Computed values

Within r²SCAN+rVV10, a (101̄7)-oriented TlScTe₂ surface (R3̄m, rhombohedral) is found to have a specific surface energy of 0.41 J/m2.